Calculated properties

1. tetragonal Y₆Cu₂Zn₃Ag [I4mm]: PBEsol transverse speed of sound in a polycrystal 2.346 km/s, elastic Debye temperature 280.7 K
2. monoclinic Ag₅Pd₃ [C2/m]: r2SCAN+D3(BJ)-ATM density of states within about 0.4 eV of the Fermi level 0.354 states/eV per atom
3. rhombohedral V₄Mo₃ [R3̄m], neutral vanadium vacancy defect (site 2 of 2), 28-site supercell, μ_V at the V-rich limit: PET-MAD-S 1.6 (machine-learned potential) formation energy 3.97 eV
4. LiHfPtAl [F-43m], Cd substituting for Al, 1 in 8: HSE06 (remark: doubtful) net spin moment of the cell 1 μB
5. Y2ZnSb4 [P-4m2]: r2SCAN density of states within about 0.4 eV of the Fermi level 0.275 states/eV per atom
6. monoclinic Au₂InSb [Pm]: TM (remark: doubtful: it includes the strain energy of another functional's geometry) energy of mixing from AuSb and AuIn in the P21/m structure 19.69 meV/atom
7. (110)-oriented tetragonal YScRhPt surface [P4mm], slab thickness = 9.4 Å: EV93 work function 3.11 eV
8. (110)-oriented tetragonal CaSn₂S₃ surface [I4/mmm], slab thickness = 5.7 Å: r2SCAN ionization potential 4.44 eV